Calculated properties

At the PET-OMat-S (machine-learned potential) level, HgAuBi2As2 [Pm, #6] (remark: doubtful: this method may have relaxed the cell to another structure than the given one; without LO-TO splitting) shows a highest phonon wavenumber at q = 0 (without LO–TO splitting) of 159 1/cm.